Q: What does r2SCAN+rVV10 give for the reaction Si-H + H2O → Si-OH + H2 of one molecule with one Si-H bond in amorphous hydrogenated silicon carbonitride (a-SiCN:H) containing 39 at.% hydrogen (Si₃₆N₂₂C₂₈H₅₄ model) (lowest value found among bonds of this type) (remark: barely checked against measurements; the glass is a bond-switching model; probably about 0.2 eV too low, to judge by coupled cluster on molecules)?
A: The ETS (vs. free gas + empty glass) is 1.09 eV.